Simulation summary

crystal & symmetry & case & functional & remark & substitution energy [eV] \\
\hline
rhombohedral InAlSb$_{2}$ (indium aluminum antimonide) & No. 160 & In-site Cd (Cd$_{In}$), biaxial ε$_{∥}$ = -1% in (0001) ({111} in cubic indices), 1/7 substitution & r2SCAN+rVV10 & doubtful: it includes the strain energy of another functional's geometry & 0.58 \\